{"compound": "a single In adatom on bare β-Si3N4(0001)", "method": "transition-state theory on r²SCAN+rVV10", "remark": "this method missed its lab check on barriers; the adatom is metastable, as it's lower once it enters or rearranges the surface; the surface is metastable, as it has a lower form; the prefactor is assumed, and may be tenfold off", "rate per path of hopping in the easiest direction (25 °C) [s⁻¹]": 39000, "rate per path of hopping in the easiest direction (100 °C) [s⁻¹]": 2.2e+06, "rate per path of hopping in the easiest direction (250 °C) [s⁻¹]": 2.3e+08, "rate per path of hopping in the easiest direction (400 °C) [s⁻¹]": 3.3e+09}
{"compound": "the reaction Sc(MeCp)3(g) + 3 SiH2I2(g) → ScSi(s) + 3 cyclo[C(CH2)CHCHCHCH](g) + 2 SiHI3(g) + 7/2 H2(g)", "method": "ωB97M-V with measured sublimation enthalpies and rev-vdW-DF2's formation energy of the solid", "remark": "this method missed its lab check", "reaction enthalpy at 298 K [eV]": 5.38}
{"compound": "cyclo[CH(O)CHCHCHCH](ads) → CHCHCHCHCHO(ads) on Pt(111)", "method": "RPBE//rev-vdW-DF2", "remark": "not checked against measurements", "reaction energy (each species adsorbed separately) [eV]": -0.35}
{"compound": "HfZrO4", "space_group": "Pc", "system": "Al-Sc pair (AlZr–ScHf), polar orthorhombic phase, Hf and Zr in alternate (001) planes, charge -1, spin 1/2, about C1 symmetry, nucleus: Zr with 7 O at 2.03 to 2.31 Å, 4.72 Å from the atom with the most spin", "method": "r²SCAN on HSE06 geometries", "remark": "this charge is never the stable one; the isotropic part lacks core polarization; in a test radical the isotropic part was over 25% off the all-electron value", "axial ⁹¹Zr hyperfine coupling b (A∥ = a + 2b) [MHz]": -0.86}
{"compound": "near-interface B_C in SiO2/4H-SiC (polar faces)", "system": "depth 6.4 Å in the 4H-SiC, SiO2 on Si-face (0001), interface 1", "method": "TASK", "remark": "one site in one model; shallow levels aren't counted", "stable charge with the Fermi level at the VBM of 4H-SiC [e]": 0.00, "stable charge with the Fermi level at the CBM of 4H-SiC [e]": -1}
{"compound": "threefold-coordinated As with a dangling bond, bonded to one As, one Ga and one In, near the interface of Al2O3 on the As-terminated In0.5Ga0.5As(001) surface", "system": "1.4 Å into the In0.5Ga0.5As from interface 2, the lower As-terminated (001) face of In0.5Ga0.5As against Al2O3, total charge 0, reaction: As-H + H′2 → As-H′ + HH′", "method": "r²SCAN+rVV10", "remark": "one path at one site in one model; an end point may not be fully relaxed; more than one step, with one saddle converged; not checked against measurements", "energy of the transition state relative to the neutral passivated site alone and H2 in the gas [eV]": 0.81}
{"compound": "amorphous oxide with a metal composition of In:Ga:Zn = 1:1:4", "system": "O atom (neighbours Ga at 1.83 Å (which has 4 O), Zn at 1.93 Å (4 O), Zn at 1.94 Å (4 O)), melt-quench model no. 5, without defects", "method": "HSE06 ΔSCF on r²SCAN geometries", "remark": "not checked against measurements; a learned potential made the glass", "core-level O 1s binding-energy shift (relative to its element's mean in the defect-free film) [eV]": -0.18}
{"compound": "the aqueous cleavage of the Si-N bond of SiF3-NHSiH3 (a cluster model of silicon nitride) by HF2⁻", "system": "1 further explicit water, etchant at 1 mol/L, an alternative to the lowest path found, associative path", "method": "PBE0-D3(BJ)/SMD//B3LYP-D4", "remark": "this method missed its lab check; rough, as a constrained structure stands in for a saddle; the vibrations don't confirm a saddle; with so few waters the barrier may be far off; ωB97M-V's Si-N barriers are far below those from measured etch rates", "Gibbs energy barrier at 25 °C (largest rise from the reactants or any minimum reached first) [kJ/mol]": 35.0}
{"compound": "hydroxylated (-111) face of monoclinic-phase HfO2 with singly coordinated OH at 2.3 nm⁻² and bridging OH at 2.3 nm⁻²", "system": "band of the symmetric Hf-O stretch of OH bonded to two Hf (mixed with the bend of OH bonded to two Hf; Hf-O stretch of OH bonded to two Hf; 2 modes per cell) at the reacting site after the step O-H* + HfBr4 → O-HfBr3* + HBr, 1.3 nm² surface cell", "method": "DFT (PBEsol)", "remark": "not checked against measurements; the product may have lower forms; less sure, as it couples to atoms that were held", "infrared intensity (per cell, field normal to the surface) [km/mol]": 18}
{"compound": "dimerized Si(100) (2×1) with a single H chemisorbed on every dimer atom", "system": "one impact of a neutral 25 eV Kr atom, normal incidence aimed 1.92 Å from one Si and 0.14 Å from another, these lying 1.2 Å and 2.5 Å below the top respectively, slab at 0 K", "method": "r²SCAN+rVV10 on r²SCAN geometries", "remark": "not checked against measurements; the slab is thin for this impact; not converged with the k-mesh; a longer run might end differently; one trajectory, not a mean", "lasting energy change (of the relaxed slab holding the Kr and whatever left it, at rest, over the untouched slab and the free projectile) [eV]": 9.89}
{"compound": "bare TiN(100)", "system": "reaction ZnEt* → Zn* + Et* (further dissociation; following ZnEt2 → ZnEt* + Et*; the grafted Zn is bonded to one N of the surface), 1.16 nm² cell", "method": "r²SCAN+rVV10", "remark": "not checked against measurements; its electronic state is in doubt; the initial surface has a lower form", "reaction energy [eV]": -0.12}
{"compound": "the aqueous cleavage of the B-O bond of BF2-OSi(OH)3 (a cluster model of borosilicate glass) by F⁻", "system": "3 further explicit waters, etchant at 1 mol/L, associative path", "method": "LC-ωPBE-D3(BJ)/SMD//B3LYP-D4", "remark": "this method missed its lab check; the vibrations don't confirm a saddle", "Gibbs energy barrier at 25 °C (largest rise from the reactants or any minimum reached first, even off the path) [kJ/mol]": 96.6, "log10 of the Eyring rate per bond in s⁻¹ (25 °C, 1 mol/L of etchant)": -4.1}
{"compound": "m-ZrO2(010) with TiN(001) top and bottom electrodes", "system": "added Al atom (bonded to 5 O at 1.82 to 2.10 Å and 1 N at 2.32 Å; 2.4 Å into the monoclinic ZrO2(010) from the electrode's outer plane) at Al on Zr's site (2.4 Å into the monoclinic ZrO2(010) from the electrode's outer plane) in a stack", "method": "PBEsol ΔSCF on r²SCAN geometries", "remark": "atoms' shifts narrowly missed their lab check; one small model of the interface; the stack has a lower, rebuilt form; includes a wider rearrangement of the stack; the stack's own moments are left out; the oxide's binding energies are probably too high", "core-level Al 2p binding energy (from the Fermi level, calibrated to one measured line) [eV]": 74.85}
{"compound": "amorphous oxide with a metal composition of In:Ga:Zn = 2:3:1", "system": "O atom (bonded to 1 In and 2 Zn; 3.30 Å from the defect) at an O vacancy (charge 0; the missing O was bonded to 1 In, 1 Ga and 2 Zn; nearest metals Ga at 1.3 Å, Zn at 1.8 Å, Zn at 1.9 Å, In at 2.4 Å and In at 3.3 Å)", "method": "LAK on r²SCAN geometries", "remark": "such values missed their lab check; a learned potential made the glass", "quadrupole coupling C_Q of ¹⁷O [MHz]": 3.86}
{"compound": "clean (110)-oriented GaSb surface", "system": "reaction Bi(CH3)3(g) → Bi(CH3)2* + CH3* (dissociative adsorption; Bi(CH3)2 goes to the Sb atom and CH3 to the Ga atom) at two bonded surface atoms (bare Ga and bare Sb), 1.58 nm² supercell", "method": "r²SCAN+rVV10", "remark": "this method missed its lab check on barriers; a higher saddle may lie on the way", "activation barrier (from the adsorbed state) [eV]": 1.31, "transition-state energy (relative to the separated reactants) [eV]": 0.45, "reverse barrier [eV]": 1.96, "overall barrier (largest rise from any state to a later one) [eV]": 1.31}
{"compound": "antimony diffusion along the Σ11 (113)[1-10] symmetric tilt grain boundary in face-centered cubic iridium", "method": "RPBE", "remark": "the same calculation in r2SCAN missed its lab check", "migration barrier of the pair of substitutional Sb and a vacancy on Ir sites (along [1-10]) [eV]": 1.82, "migration barrier of the pair of substitutional Sb and a vacancy on Ir sites (along [33-2]) [eV]": 2.88}
{"compound": "diamond-cubic Ge", "space_group": "Fd-3m", "system": "As-vacancy complex (AsGe–VGe), at the measured lattice, charge 0, spin 1/2, about Cs symmetry, nucleus: Ge with 3 Ge at 2.47 to 2.48 Å, with the most spin", "method": "r²SCAN on HSE06 geometries", "remark": "probably depends on the cell's size; sensitive to the k-mesh; rough, as it's sensitive to the k-mesh; the isotropic part lacks core polarization", "isotropic ⁷³Ge hyperfine coupling a [MHz]": -152, "axial ⁷³Ge hyperfine coupling b (A∥ = a + 2b) [MHz]": -13.2}
{"compound": "rock salt Al0.67Sc0.33N with P on 4.17% of the anion sites", "system": "fully relaxed, single Al32Sc16P2N46 SQS", "method": "HSE06 on r²SCAN+rVV10 geometries", "remark": "not checked against measurements", "highest filled level relative to the wurtzite phase's (aligned at the anions) [eV]": 0.86, "lowest empty level relative to the wurtzite phase's (aligned at the anions) [eV]": -0.54}
{"compound": "product complex (PC) for the silylation MoI4(g) + Si2H6(g) → Mo(SiH3)I3(g) + SiH3I(g)", "system": "triplet spin state", "method": "ωB97X-D3(BJ)", "Si-I distance (bond that the reaction forms) [Å]": 2.45, "Si-I Mayer bond order (bond that the reaction forms)": 1.04}
{"compound": "Co at the coincidence interface of Mo(110) with two sheets of graphene", "system": "one solute atom per 1.12 nm², matched at 16:22 surface cells, rotated by 6.2°, graphene strained by -0.1% and -2.6%", "method": "rev-vdW-DF2", "remark": "not checked against measurements; an idealized interface, with no sites tried inside the graphene", "segregation energy from a substitutional site in bulk Mo (negative if bound) (most stable site) [eV]": -0.68}
{"compound": "β-phase PbF2(111)", "system": "reaction Pb* + 2 F* + 2 H(Me2amd)(g) → Pb vacancy + Pb(Me2amd)2(g) + 2 HF(g) (Me2amd = N,N'-dimethylacetamidinate) at a top Pb atom (originally bonded to 7 F), 1.35 nm² supercell", "method": "ωB97M-V//r²SCAN+rVV10", "remark": "r2SCAN+rVV10 missed its lab check on which materials etch; may include a rearrangement of the surface; the vacancy's form may be peculiar to r2SCAN+rVV10", "overall reaction energy per atom removed [eV]": 3.41}
{"compound": "F-43m InP containing 6.1×10²⁰ cm⁻³ of Ti_In defects (3.12% of In sites)", "system": "neutral dopants repeated periodically, r2SCAN-rVV10 lattice constants of the undoped host, site symmetry -42m, SOC neglected", "method": "TASK on r²SCAN geometries", "remark": "not checked against measurements; another form is close in energy, and other methods may prefer it; one dopant per cell can't show mixed charge states", "number of free carriers per dopant in the host's bands": 0.00}
{"compound": "I adsorbed on clean InP(110), coverage 2.7 nm⁻²", "system": "1.47 nm² supercell", "method": "HSE06//r²SCAN+rVV10", "remark": "a rebuilt layer, which a real surface needn't reach; r2SCAN+rVV10 missed its lab check on level shifts", "highest occupied level of the slab's upper half (relative to vacuum) [eV]": -6.19, "lowest unoccupied level of the slab's upper half (relative to vacuum) [eV]": -4.48}
{"compound": "hydroxylated w-ZnO(10-10) (3.0 terminal OH, 3.0 bridging OH and 3.0 H2O per nm²)", "system": "reaction O-H* + SiH2Cl2 → O-SiH2Cl* + HCl (first ligand exchange), 1.34 nm² supercell", "method": "HSE06-D3(BJ)//r²SCAN+rVV10", "remark": "not checked against measurements", "adsorption energy before reaction (negative if bound) [eV]": -1.12, "reaction energy (from the separated reactants to the separated products) [eV]": -0.44, "reaction energy (from the separated reactants to the separated products, at the best site found) [eV]": -0.50, "reaction energy (from the separated reactants to the adsorbed products, before desorption) [eV]": -0.73, "desorption energy of the gaseous product [eV]": 0.28}
{"compound": "diffusion of the pair of substitutional Zn and a vacancy on Al sites along the Σ5 (210)[001] symmetric tilt grain boundary in L12 Al3Sc", "method": "r2SCAN meta-GGA", "remark": "not checked against measurements", "migration barrier (along [001]) [eV]": 0.87, "migration barrier (along [1-20]) [eV]": 0.87, "migration barrier in the easiest direction minus the bulk's [eV]": -0.21, "migration barrier in the easiest direction minus the bulk's, plus the segregation energy [eV]": -1.39}
{"compound": "wurtzite-structure AlN containing 8.33 at.% indium and 8.33 at.% lanthanum relative to total cations", "system": "no applied stress, one quasirandom Al40In4La4N48 supercell, lowest-energy route found for polarity inversion of 48 f.u., path unconstrained", "method": "HSE06 on r²SCAN+rVV10 geometries", "remark": "not checked against measurements", "switching barrier [meV per formula unit]": 62.0}
{"compound": "interfacial W at coincident Ir(111)/TiN(001)", "system": "A = 1.02 nm² per solute, coincidence lattice of 16:11 surface meshes, azimuthal rotation 4.3°, TiN strained by 3.6% and 0.3%", "method": "r2SCAN meta-GGA", "remark": "not checked against measurements; an idealized interface, with no sites tried inside the TiN", "free-surface segregation energy from a substitutional site in bulk Ir (negative if bound) (solute on the TiN fracture surface) [eV]": 6.34}
{"compound": "breaking of the Hf–O bond of cluster Hf(OH)3–OY(OH)2(H2O) (model of doped or mixed HfO2) by H2O2 in water without cleaving the O–O bond of H2O2", "system": "3 added explicit waters, c(etchant) = 1 mol/L, via initial addition of the new group to the metal", "method": "ωB97M-V/SMD//B3LYP-D4", "remark": "this method missed its lab check; the change with temperature is unreliable; the metal has fewer neighbors than in many solids, so may react far more easily than its film; the metal may hold too few waters; ωB97M-V's barriers on metals are below measured ones; forms with a further bridge, which can be much lower, were left out", "Gibbs energy barrier at 80 °C (largest rise from the reactants or any minimum reached first) [kJ/mol]": 61.8, "log10 of the Eyring rate per bond in s⁻¹ (80 °C, 1 mol/L of etchant)": 3.7}
{"compound": "zinc-blende GaP", "system": "Si dopant on a P site (SiP), lowest-energy configuration for each charge state", "method": "r2SCAN meta-GGA", "remark": "not checked against measurements", "lowest principal value of the elastic dipole (positive if it expands the crystal) (charge 0) [eV]": -2.0, "middle principal value of the elastic dipole (positive if it expands the crystal) (charge 0) [eV]": 4.3, "highest principal value of the elastic dipole (positive if it expands the crystal) (charge 0) [eV]": 4.3}
{"compound": "amorphous oxide with a metal composition of In:Ga:Zn = 3:1:1", "system": "O atom (bonded to 2 In and 1 Ga; to 3 In and 1 Ga without the defect; 3.05 Å from the defect) at an O vacancy (charge +2; the missing O was bonded to 1 In and 2 Ga; nearest metals Ga at 2.1 Å, Ga at 2.2 Å, In at 2.8 Å, In at 3.4 Å and In at 3.5 Å)", "method": "LAK on r²SCAN geometries", "remark": "such values missed their lab check; a learned potential made the glass", "quadrupole coupling C_Q of ¹⁷O [MHz]": 3.51}
{"compound": "a 2-atom Pd cluster on α-cristobalite SiO2(101) with 2.4 OSiMe3 and 2.4 OH per nm²", "system": "unreacted with the surface", "method": "r²SCAN+rVV10", "remark": "this method missed its lab check; may include a change of the surface itself; an atom lies within the surface; rests on an intact structure that is metastable against reacting with the surface", "energy of the heaped or upright form less the flat-lying form [eV]": 0.41}
{"compound": "a-InZnO (In:Zn = 1:2)", "system": "O atom (bonded to 2 In and 2 Zn; 2.90 Å from the defect) at an O vacancy holding one H (charge -1; as H on metal; the missing O was bonded to 4 Zn; nearest metals Zn at 1.6 Å, Zn at 1.6 Å, Zn at 1.8 Å, Zn at 2.1 Å and Zn at 3.3 Å)", "method": "HSE06 on r²SCAN geometries", "remark": "such values missed their lab check; a learned potential made the glass; it may ionize in a larger cell; metals trap two of the electrons, and in HSE06 such forms are almost never as stable as charge +1", "quadrupole coupling C_Q of ¹⁷O [MHz]": -1.77}